1. Mg6SnSiNF [F-43m, no. 216], under uniaxial strain of -0.8% in the [111] direction: r²SCAN lattice constant a 8.676 Å, density 3.312 g/cm3, average nearest-neighbor distance 2.296 Å, d_min(Mg–first shell) 2.085 Å, longest Mg bond length in the first coordination shell 2.256 Å, mean ε_trans 0.188 %
2. LiRuO3 [R-3c]: r²SCAN lattice constant a 5.073 Å, lattice parameter c 12.96 Å, density 5.384 g/cm3, average nearest-neighbor distance 1.896 Å